Calculations on a complex of an O-for-N substitution and a N monovacancy in beta-silicon nitride (charge 0, on the N site with 3 Si at 1.73 Å and the N site with 3 Si at 1.73 to 1.74 Å) with r²SCAN (remark: the vacancy's electrons may be shared out unevenly) yield a Bader charge of N (mean over 2 atoms 3.5 Å from the defect's centre) of -2.31 e, a Bader charge of N (one atom 3.6 Å from the defect's centre) of -2.28 e, a Bader charge of N (mean over 2 atoms 4.0 Å from the defect's centre) of -2.31 e and a Bader charge of N (mean over 2 atoms 4.2 Å from the defect's centre) of -2.32 e.
Calculations on an N atom (bonded to C and N, and to Ti of the surface) of intact adsorbed 1,2,4-triazole on TiN(100) (clean surface) (coverage 0.86 per nm²) with r²SCAN on r²SCAN+rVV10 geometries yield a Bader charge of N (ground state) of -0.81 e, a Bader charge of N (with the core hole, counting its charge) of -0.88 e and an adsorbate's gain of Bader electrons with the core hole (which overstates the charge transfer) of 0.93.